Simulation summary

| Compound | Space group | System | Functional | Remark | Result |
|---|---|---|---|---|---|
| hexagonal La3CoGaS7 | #173 | neutral interstitial Cu (Cu_{i}), 24-atom cell | r²SCAN | - | net spin magnetic moment per cell 5 μ_B; largest on-site spin moment 2.224 μ_B |
| SnGeN2 | Ima2 | Bi substituting for Sn, 1 in 8 | GGA-PBEsol | doubtful: the moment doesn't fit the electron count, so bands are partly filled on this k-mesh | net spin magnetic moment per cell 0.507 μ_B; largest on-site spin moment 0.029 μ_B |
| Sr2CoNbO6 | Fm-3m | Sn substituting for Co, 1 in 4 | r²SCAN | doubtful: two programs disagree under PBEsol | net spin magnetic moment per cell 11 μ_B |
| tetragonal Ga2AlBN4 | #111 | neutral interstitial N (N_{i}), 32-atom cell | r²SCAN | - | net spin magnetic moment per cell 1 μ_B; largest on-site spin moment 0.423 μ_B |